Calculated properties

compound, space group, theory, remark, net spin moment [μB/atom]
W₄Al, "I4/m, No. 87", r²SCAN, -, 0.00
Rb31Ga(BF4)2Br24Cl6, R3m, r2SCAN+rVV10, -, 0.00
CsNaSnSi₅As₄P₂, "P2₁/m, No. 11", r²SCAN, -, 0.00
Ti₄Co₇Si₄, "Fd3̄m, No. 227", r²SCAN, -, 0.33
Cs₃Sr₂F₇, "I4/mmm, No. 139", r2SCAN+rVV10, -, 0.00
RbNa₂In(PO₄)₂, "P3̄, No. 147", r2SCAN+rVV10, -, 0.00
Ca3B2N4, I213, HSE, -, 0.00
Sr2IrO5, R3, r²SCAN, the magnetic order is undecided, 0.00